First-principles data

- Ba2Nb5O9 (P4/mmm), Ca substituting for Nb (4-fold site), 1 in 10: DFT-r2SCAN DOS within ~0.4 eV of EF 0.247 states/eV per atom
- hexagonal HfNb6AlC4 (P-6m2): r2SCAN+rVV10 DOS within ~0.4 eV of EF 0.428 states/eV per atom
- AlB2-type scandium diboride (P6/mmm), Ga_Sc center, x_Ga = 5.56%: DFT-r2SCAN DOS within ~0.4 eV of EF 0.260 states/eV per atom
- tetragonal CoPtNiAl3 (P4/mmm), Li_Ni center, sublattice concentration 1/8: MS1 DOS within ~0.4 eV of EF 0.392 states/eV per atom